crystal & system & theory & remark & result \\
\hline
*CHCCHO → *CHCCO + *H over Cu(111) & - & optB88-vdW//rev-vdW-DF2 & not checked against measurements & energy change of the surface reaction, each species adsorbed on its own 0.41 eV \\
clean monoclinic ZrO$_2$(-111) surface & etch step (*F)3(*O)2(*OH)ZrF → the surface without it + ZrF4(g) (ZrF4 leaving; once the site has reacted with 4 HF), 1.33 nm² cell & HSE06-D3(BJ)//r2SCAN+rVV10 & not checked against measurements; other bonds change too & reaction energy to separated products at the most favourable site found 3.42 eV \\
otherwise hydrogen-terminated Si(110) surface & reaction GeH3* → GeH* + H2(g) (elimination from an adsorbed fragment; the group's H leaves with one of its own H atoms) at two bonded surface atoms (Ge-GeH3 and Ge-H), 1.25 nm² cell & rev-vdW-DF2//r2SCAN+rVV10 & not checked against measurements; the surface rearranged as it relaxed & ΔE to the non-interacting products (reaction energy) 1.22 eV; energy change of reaction up to the adsorbed products 1.18 eV; desorption energy of the gaseous product 0.04 eV \\
elementary step CNH$_2$* → NH$_2$* + C* on C54-TiSi$_2$(131) with Si/Ti termination (indexed with a < b < c) & - & r2SCAN+rVV10//rev-vdW-DF2 & not checked against measurements; the surface itself rearranges & energy change of the surface reaction, each species adsorbed on its own -0.27 eV \\
amorphous HfO$_2$ with 6.7 OH/nm² & reaction [C2H5S]* + Hf(NMe2)4 → NMe2* + [C2H5S]Hf(NMe2)3 (Hf(NMe2)4 = tetrakis(dimethylamido)hafnium) at a full inhibitor layer of ethanethiol (bound by EtSH + OH* → C2H5S* + H2O; 3.3 per nm²), less one molecule per cell,, 1.19 nm² cell & HSE06-D3(BJ)//r2SCAN+rVV10 & not checked against measurements; in the adsorbed product the ligand only bridges to the surface; one patch of a glass that a learned potential made & ΔE, separated reactants → adsorbed products -1.13 eV \\
hydrogenated amorphous SiCN with 39 atomic percent hydrogen (simulated as Si$_{36}$N$_{22}$C$_{28}$H$_{54}$) & reaction Si-CH3 + H2S → Si-SH + CH4 of one molecule with one Si-CH3 bond, lowest found in a search over such bonds & r2SCAN on r2SCAN+rVV10 geometries & the same calculation in r2SCAN+rVV10 missed its lab check on reaction energies; the glass is a bond-switching model & overall reaction energy from the separated molecule and glass to the reacted glass and gaseous by-product (negative if exothermic) -1.00 eV \\
elementary step Rh(CH$_2$CHCH$_2$)(CO)$_2$* + * → Rh(CH$_2$CHCH$_2$)(CO)* + CO* on Rh(111) & - & optB88-vdW//rev-vdW-DF2 & this method puts whole depositions too far uphill & energy change of the surface reaction, each species adsorbed on its own -0.07 eV \\
H-Si(100) surface (2×1, 1 H on each dimer atom) & etch step (*O)(*Si)(*SiH)SiH + H2O2(g) → (*Si)(*SiH)SiH(OH) + *OOH (H2O2 breaking the Si-O back bond; O inserted in one of its back bonds), 1.18 nm² cell & RPBE//r2SCAN+rVV10 & not checked against measurements & ΔE$_{rxn}$ from isolated reactants to product 0.95 eV \\
wurtzite CoO(0001) with 5.7 bridging OH per nm² (a model of native cobalt oxide) & reaction O-H* + SiMe3(NMe2) → O-SiMe3* + HNMe2 (SiMe3(NMe2) = (dimethylamino)trimethylsilane), 1.40 nm² cell & optB88-vdW//r2SCAN+rVV10 & not checked against measurements; this method nearly closes the oxide's gap & ΔE, separated reactants → adsorbed products -1.28 eV; net reaction energy with reactants and products at infinite separation -0.82 eV; desorption energy of the gaseous by-product 0.46 eV \\
H loss from BH$_2$N(C(CH$_3$)(NCH$_3$))(CH$_3$)* to give BHN(C(CH$_3$)(NCH$_3$))(CH$_3$)* + H* on the Co(0001) facet & - & optB88-vdW//rev-vdW-DF2 & not checked against measurements & energy change of the surface reaction, each species adsorbed on its own 0.13 eV \\
W native oxide, modeled as a-WO$_3$ with 4.1 OH/nm² & reaction [C2H3O2]* + Ru(EtCp)2 → EtCp* + [C2H3O2]Ru(EtCp) (Ru(EtCp)2 = bis(ethylcyclopentadienyl)ruthenium) at a full inhibitor layer of acetic acid (bound by AcOH + OH* → C2H3O2* + H2O; 3.4 per nm²), less one molecule per cell,, 1.46 nm² cell & optB88-vdW//r2SCAN+rVV10 & not checked against measurements; may be too low, as electrons probably enter the slab's coarsely sampled conduction band; one patch of a glass that a learned potential made & net reaction energy with reactants and products at infinite separation 2.74 eV \\
bare ruthenium(0001) & reaction [C6H17N2Si]* + Ru(PhEt)(Et-chd) → [C6H17N2Si]Ru(PhEt)* + Et-chd (Ru(PhEt)(Et-chd) = (1-ethyl-1,4-cyclohexadiene)(ethylbenzene)ruthenium) at a full inhibitor layer of bis(dimethylamino)dimethylsilane (bound by SiMe2(NMe2)2 → SiC6H17N2* + ½ H2; 1.9 per nm²), 1.57 nm² cell & rev-vdW-DF2//r2SCAN+rVV10 & not checked against measurements; the separated products may be too high & net reaction energy with reactants and products at infinite separation 1.88 eV \\
the reaction NH3* + I* → NH2* + HI* on Si-terminated ZrSi2(021) (axes c < a < b) & - & r2SCAN+rVV10//rev-vdW-DF2 & not checked against measurements & energy change of the surface reaction, each species adsorbed on its own 0.96 eV \\
SiHI$_3$* → SiHI$_2$* + I* on the Si-terminated NbSi$_2$(10-12) surface & - & RPBE//rev-vdW-DF2 & not checked against measurements; an adsorbate has partly split & energy change of the surface reaction, each species adsorbed on its own -0.88 eV \\
borophosphosilicate glass (BPSG) with 3 B and 2 P atoms per 14 Si atoms (Si$_{28}$B$_6$P$_4$O$_{75}$ cell) & reaction Si-O + HF → Si-F + H-O of one molecule with one Si-O bond, lowest found in a search over such bonds & r2SCAN on r2SCAN+rVV10 geometries & the same calculation in r2SCAN+rVV10 missed its lab check on reaction energies; the glass is a bond-switching model & ΔE$_{rxn}$ (vs. free molecule + empty glass, negative = favourable) -0.62 eV \\
breakdown of CH$_3$C(CH)NC already adsorbed on Co/Si-terminated CoSi(100) into CH$_3$CCH* and CN* & - & r2SCAN+rVV10//rev-vdW-DF2 & not checked against measurements; the slab's lower magnetic state isn't used & energy change of the surface reaction, each species adsorbed on its own 0.37 eV \\
model SiOCH: methylated a-SiO$_2$, 2.8 Si-CH$_3$ nm⁻², 1.4 OH nm⁻² & reaction triazole → C2H2N3* + H* (by N-H scission, opening one of the surface's Si-O bonds; triazole = 1,2,4-triazole), 1.45 nm² cell & r2SCAN+rVV10 & not checked against measurements; one patch of a glass that a learned potential made; the slab may have a lower form & ΔE, separated reactants → adsorbed products 0.49 eV \\
bare molybdenum(110) & reaction MeSH → CH3S* + H* (MeSH = methanethiol), 1.12 nm² cell & optB88-vdW//r2SCAN+rVV10 & not checked against measurements & ΔE, separated reactants → adsorbed products -3.14 eV \\
N$_2$(a) → 2 N(a) step on a NiSi$_2$(111) slab with Si termination & - & RPBE//rev-vdW-DF2 & not checked against measurements & energy change of the surface reaction, each species adsorbed on its own 1.70 eV \\
amorphous TiO$_2$ with 4.1 OH/nm² & reaction O-H* + MoO2Cl2 → O-MoO2Cl* + HCl at a full inhibitor layer of butanethiol (bound by BuSH + OH* → C4H9S* + H2O; 2.7 per nm²), 1.46 nm² cell & r2SCAN+rVV10 & not checked against measurements; one patch of a glass that a learned potential made & ΔE, separated reactants → adsorbed products -0.61 eV \\
*Ti(NH$_2$)I$_4$ + *H → *Ti(NH$_2$)I$_3$ + *HI on the mixed N/Ti-terminated TiN(100) surface & - & RPBE//rev-vdW-DF2 & this method puts whole depositions too far uphill & energy change of the surface reaction, each species adsorbed on its own 0.20 eV \\
hydroxylated wz-ZnO(0001) with 5.6 bridging OH per nm² & reaction OH* + MeSO3H → O3SMe* + H2O (surface group's replacement), 1.08 nm² cell & RPBE//r2SCAN+rVV10 & not checked against measurements; the polar slab has an unscreened field & reaction energy ΔE, separated reactants → separated products, at the most favorable site found -0.95 eV \\
the reaction WOF4* → WF4* + O* on Si-terminated tetragonal WSi2(112) & - & RPBE//rev-vdW-DF2 & this method puts whole depositions too far uphill; the surface itself rearranges & energy change of the surface reaction, each species adsorbed on its own -0.01 eV \\
Cu2O(100) with 5.6 bridging OH per nm² (a model of copper's native oxide) & reaction MoO2Br2 → MoO2Br* + Br* (with one of the surface's OH pulled off it and onto the Mo), 1.43 nm² cell & rev-vdW-DF2//r2SCAN+rVV10 & not checked against measurements & ΔE, separated reactants → adsorbed products -1.50 eV \\
a-SiO$_2$ with OH:Si = 1:6 (Si$_{36}$O$_{75}$H$_6$ cell) & reaction Si-OH + HF → Si-F + H2O of one molecule with one Si-OH bond, at one 1.6 Å bond picked for a low product, with the attacked Si bonded to 4 O, and the leaving O to 1 H and 1 Si at an angle of 118° to the bond & PBE0-D3(BJ) on r2SCAN+rVV10 geometries & the same calculation in r2SCAN+rVV10 missed its lab check on reaction energies; the glass is a bond-switching model & overall reaction energy from the separated molecule and glass to the reacted glass and gaseous by-product (negative if exothermic) -0.33 eV \\
the reaction CH3C(CH2)NCH* → CH2C(CH2)NCH* + H* on Si-terminated CoSi2(111) & - & r2SCAN+rVV10//rev-vdW-DF2 & not checked against measurements & energy change of the surface reaction, each species adsorbed on its own -0.06 eV \\
the reaction HCOO* → HCO* + O* on Ni(111) & - & RPBE//rev-vdW-DF2 & not checked against measurements & energy change of the surface reaction, each species adsorbed on its own 0.59 eV \\
SiH$_2$F* → SiHF* + H* on the Si-terminated Mo$_5$Si$_3$(110) surface & - & r2SCAN+rVV10//rev-vdW-DF2 & not checked against measurements & energy change of the surface reaction, each species adsorbed on its own -0.01 eV \\
decomposition of surface-bound CH$_3$CHO to CH$_3$CO* and H* on Ru/Si-terminated CsCl-type RuSi (110) & - & optB88-vdW//rev-vdW-DF2 & not checked against measurements & energy change of the surface reaction, each species adsorbed on its own 0.00 eV \\
formation of CH$_3$C(CH$_2$)NH$_2$* and C* from CH$_3$C(C)(CH$_2$)NH$_2$* on the Mo/N-terminated (001) facet of β-phase Mo$_2$N & - & RPBE//rev-vdW-DF2 & not checked against measurements & energy change of the surface reaction, each species adsorbed on its own -0.24 eV \\
elementary step Pt(CH$_2$)(CH$_3$)* + * → Pt(CH$_3$)* + CH$_2$* on Pt(111) & - & optB88-vdW//rev-vdW-DF2 & this method puts whole depositions too far uphill & energy change of the surface reaction, each species adsorbed on its own 0.41 eV \\
H-capped germanium (100)-(2×1) surface, one H on each atom of the dimers & reaction Ge-H* + Ge2H6 → Ge-GeH2(GeH3)* + H2, 1.28 nm² cell & rev-vdW-DF2//r2SCAN+rVV10 & not checked against measurements & ΔE, separated reactants → adsorbed products -0.68 eV; net reaction energy with reactants and products at infinite separation -0.65 eV; desorption energy of the gaseous by-product 0.03 eV \\